Calculated properties

Within rev-vdW-DF2//r2SCAN+rVV10, the reaction [C4H7O]* + Hf(OtBu)4 → OtBu* + [C4H7O]Hf(OtBu)3* (Hf(OtBu)4 = tetrakis(tert-butoxo)hafnium) at a full inhibitor layer of butanal (bound by butanal → C4H7O* + ½ H2; 4.0 per nm²) on bare W(110) (1.48 nm² cell) (remark: not checked against measurements; from a constrained structure, not a true saddle) is found to have a transition-state energy (relative to the separated reactants) of 4.44 eV and an activation barrier (from the adsorbed state) of 5.04 eV.
Within ωB97M-V//r2SCAN+rVV10, the reaction O-H* + Ru(tmm)(CO)3 → O-Ru(CO)3(tmm·H)* (Ru(tmm)(CO)3 = tricarbonyl(trimethylenemethane)ruthenium) at a full inhibitor layer of (3-aminopropyl)triethoxysilane (bound by APTES + H* → SiC7H18NO2* + C2H6O; 1.4 per nm²), less one molecule per cell, on amorphous SiO2 with 4.1 OH per nm² (1.45 nm² cell) (remark: not checked against measurements; from a constrained structure, not a true saddle; one patch of a glass that a learned potential made; the slab has a lower form) is found to have a transition-state energy (relative to the separated reactants) of 0.78 eV, an activation barrier (from the adsorbed state) of 1.58 eV and a shift of the transition-state energy by the inhibitor (inhibited less uninhibited surface, each at its best site) of 0.65 eV.
Within rev-vdW-DF2//r2SCAN+rVV10, the reaction Ru(C6H6)(chd) → Ru(chd)* + C6H6* (Ru(C6H6)(chd) = (benzene)(1,3-cyclohexadiene)ruthenium) at a full inhibitor layer of acetic acid (bound by AcOH → C2H3O2* + ½ H2; 7.6 per nm²) on bare Ru(0001) (1.57 nm² cell) (remark: not checked against measurements; a structure isn't fully relaxed; a surface atom is drawn up, over an unknown barrier; the top may be a constrained point on the way into the layer) is found to have a transition-state energy (relative to the separated reactants) of 5.82 eV and a shift of the transition-state energy by the inhibitor (inhibited less uninhibited surface, each at its best site) of 8.38 eV.
The reaction HfCl4 → HfCl3* + Cl* at a full inhibitor layer of methanesulfonic acid (bound by MeSO3H + OH* → CH3SO3* + H2O; 4.2 per nm²), less one molecule per cell, on OH-terminated amorphous HfO2 (6.7 OH nm⁻²) (1.19 nm² cell) was studied in optB88-vdW//r2SCAN+rVV10 (remark: not checked against measurements; one patch of a glass that a learned potential made; the reference layer relaxed to a lower form), where its transition-state energy (relative to the separated reactants) equals -0.43 eV, its activation barrier (from the adsorbed state) equals 0.79 eV and its shift of the transition-state energy by the inhibitor (inhibited less uninhibited surface, each at its best site) equals 1.58 eV.
The reaction O-H* + MoO2Cl2 → O-MoO2Cl* + HCl at a full inhibitor layer of 1,2-ethanedithiol (bound by ethanedithiol + OH* → C2H5S2* + H2O; 2.7 per nm²), less one molecule per cell, on OH-terminated amorphous Al2O3 (7.2 OH nm⁻²) (1.11 nm² cell) was studied in optB88-vdW//r2SCAN+rVV10 (remark: not checked against measurements; one patch of a glass that a learned potential made; the slab has a lower form), where its transition-state energy (relative to the separated reactants) equals -0.42 eV, its activation barrier (from the adsorbed state) equals 1.09 eV, its reaction energy (from the separated reactants to the adsorbed products) equals -1.08 eV and its reaction energy (from the separated reactants to the separated products) equals -0.43 eV.
Within HSE06-D3(BJ)//r2SCAN+rVV10, the reaction N-H* + HfI4 → N-HfI3* + HI at a full inhibitor layer of acetic acid (bound by AcOH + NH2* → C2H3O2* + NH3; 4.3 per nm²), less one molecule per cell, on amorphous Si3N4 with 4.3×10¹⁴ cm⁻² NH2 and 4.3×10¹⁴ cm⁻² NH (1.16 nm² cell) (remark: not checked against measurements; its edge-sharing tetrahedra may be unusually reactive; one patch of a glass that a learned potential made; the slab has a lower form) is found to have a transition-state energy (relative to the separated reactants) of -0.49 eV, an activation barrier (from the adsorbed state) of 1.75 eV, a shift of the transition-state energy by the inhibitor (inhibited less uninhibited surface, each at its best site) of 1.32 eV and a reaction energy (from the separated reactants to the separated products) of -0.89 eV.
Within r2SCAN+rVV10, the reaction W(CO)6 → W(CO)5* + CO* at a full inhibitor layer of butanethiol (bound by BuSH → C4H9S* + ½ H2; 5.6 per nm²) on bare TiN(100) surface (1.78 nm² cell) (remark: not checked against measurements; from a constrained structure, not a true saddle; the inhibitors move aside, over an unknown barrier; the reference layer relaxed to a lower form) is found to have a transition-state energy (relative to the separated reactants) of 5.09 eV and a shift of the transition-state energy by the inhibitor (inhibited less uninhibited surface, each at its best site) of 6.23 eV.